Simulation summary

## ordered Ba0.5Sr0.5FCl (space group Imma, No. 74), Se-for-Cl substitution (9-fold site), 1 of 8 replaced
PBE+D3 results
computed widest gap in the density of states around E_F: 4.019 eV
computed energy separation between the highest filled and lowest empty states: 0.360 eV

## Mg2Si(111) slab (space group Fm-3m, No. 225), film thickness 14.6 Å
HSE06@PBE results
computed bandgap: 0.89 eV
measured: bulk Mg2Si (cubic, Fm-3m): band gap = 0.77 eV

## bcc Fe(001) slab, film thickness 4.2 Å
PW91 results
magnetic moment per atom: 2.78 μB/atom

## 2H-GaP(10-10) slab, film thickness 10.0 Å
PBE results
ionization energy: 5.25 eV
measured: GaP (F-43m): ionisation energy = 6.01 eV

## half-Heusler LiMgBi, neutral Bi vacancy, supercell size: 24 atoms
AM05 results
remark: doubtful
total spin moment per cell: 0.103 Bohr magnetons
largest single-site spin moment (m_max): 0.003 Bohr magnetons

## TaNb3CN3 (space group Pmm2, No. 25)
LDA results
remark: doubtful: it includes the strain energy of another functional's geometry
formation enthalpy: -1.43 eV/atom

## ThCo2Sn2 (space group P4/nmm), (100) surface, 8.8 Å film
PBEsol results
computed bandgap: 0.00 eV

## Ge3N4 (space group P31c), neutral N vacancy (site 2 of 4), 28-atom cell, Ge-rich
r2SCAN+rVV10 results
remark: doubtful: it includes the strain energy of another functional's geometry
E_form: 2.97 eV

## Ru2Cu3Al5 (space group C2/m, No. 12), Ge-for-Al substitution (next to 6 Al, 4 Cu and 4 Ru), 20% Ge-doped
PBEsol results
mean density of states in a window of roughly ±0.4 eV centred on E_F: 0.294 states/eV per atom

## C3Si(11-20) slab (space group R3m, No. 160), film thickness 4.3 Å
PBE results
surface energy: 1.62 J/m2

## Sn2S3Se (space group P3m1)
PBE+D3(BJ) results
computed widest gap in the density of states around E_F: 0.594 eV
computed energy separation between the highest filled and lowest empty states: 0.594 eV

## ordered HgS0.5Se0.5 (space group P-4m2, No. 115), neutral Hg antisite on the S site, supercell size: 32 atoms
LDA results
total spin moment per cell: 0.000 Bohr magnetons
largest single-site spin moment (m_max): 0.000 Bohr magnetons

## Ge3Si5 (space group P3m1), neutral Ge-on-Si antisite (site 3 of 5), 32-atom cell
HSE06@PBE results
computed widest gap in the density of states around E_F: 0.864 eV
computed energy separation between the highest filled and lowest empty states: 0.864 eV

## FeB2(100) slab (space group Pnma, No. 62), film thickness 11.9 Å
r2SCAN results
mean NN distance: 1.804 Å
vertical distance between the film's topmost and bottommost nuclei: 10.75 Å
shortest interatomic distance: 1.651 Å

## AuAg5 (space group P-3m1, No. 164), neutral Ag self-interstitial, supercell of 24 atoms, under gold-rich conditions
PBEsol results
remark: doubtful
E_form: 4.53 eV

## CsSrBr3 (space group Cm, No. 8)
PBEsol+SOC results
remark: doubtful: it includes the strain energy of another functional's geometry
formation enthalpy: -2.12 eV/atom

## PtPd(110) slab (space group I41/amd, No. 141), film thickness 5.6 Å
PBE results
electron work function: 5.22 eV

## fluorite-type CoSi2(111) slab (space group Fm-3m, No. 225), film thickness 9.2 Å
LDA results
remark: doubtful: it includes the strain energy of another functional's geometry
surface energy: 1.87 J/m2

## TaVN (space group P4/nmm)
PBEsol results
lattice constant a: 3.047 Å
c: 7.348 Å
mass density: 11.97 g/cm^3
mean NN distance: 2.102 Å
shortest interatomic distance: 2.067 Å

## NiNbO4(001) slab (space group P2/c, No. 13), film thickness 7.5 Å
optB88-vdW results
computed bandgap: 0.19 eV

## In2AlN3 (space group Cmc21, No. 36)
PBE results
lattice constant a: 3.405 Å
lattice constant b: 17.92 Å
c: 5.516 Å

## YSc2AlN4 (space group Cm, No. 8)
HSE06 results
computed minimum direct energy gap: 2.392 eV

## ScInN2 (space group P4/mmm)
PW91 results
Hill shear modulus: 113.6 GPa
isotropic Young's modulus in the Voigt–Reuss–Hill (VRH) scheme: 282.1 GPa
Poisson's ratio (Hill): 0.241
v_L (polycrystal): 7.225 km/s
isotropic aggregate V_S: 4.221 km/s
elastic Debye temperature θ_D: 605.0 K

## rhombohedral GeTe, neutral Ge antisite on the Te site, (0001)-oriented, in-plane biaxial strain of +1%, supercell size 32 atoms
LAK results
computed energy separation between the highest filled and lowest empty states: 0.000 eV

## ordered In0.5Al0.25Ga0.25Se, sheet
PBE results
frequency of the highest optical mode at Γ in the computed cell: 363.3 cm⁻¹
ΔE_mix vs. isostructural 2D InGaSe2 and 2D InAlSe2: -6.725 meV atom⁻¹

## Si-I
PBEsol results
computed bandgap: 0.51 eV
measured: band gap = 1.1 eV (bulk)

## YRu2Si2(100) slab (space group I4/mmm, No. 139), film thickness 6.2 Å
r2SCAN results
surface energy: 2.39 J/m2

## ordered Hf0.5Ti0.5Cl4 (space group P2, No. 3)
HSE06 results
computed bandgap: 3.64 eV

## YPtGe (space group F-43m)
SCAN results
mean density of states in a window of roughly ±0.4 eV centred on E_F: 0.875 states/eV per atom

## AlN(110) slab (space group F-43m, No. 216), film thickness 9.3 Å
PBE+D3(BJ) results
remark: doubtful: it includes the strain energy of another functional's geometry
surface energy: 2.63 J/m2

## ZrV2N3(10-10) slab (space group P-3m1, No. 164), film thickness 5.2 Å
PBEsol results
surface energy: 2.27 J/m2

## rhombohedral Sb2Se3, sheet, 1L
LDA results
electron affinity χ: 5.13 eV
measured: Sb2Se3 (Pnma): electron affinity = 4.15 eV